## MoP (P-6m2, #187), N at a vacancy trap on the P sublattice, nearest neighbors of N: 6 Mo
r2SCAN results
minimum N-Mo distance: 2.30 Å
N–vacancy distance (vacancy on the nearest ideal P site): 0.07 Å